Crystal	Space group	Functional	Lowest zone-centre optic mode frequency (negative when imaginary) [cm-1]
BeZnSi2As4	I-4, tetragonal	PET-MAD-S 1.6 (machine-learned potential)	103.7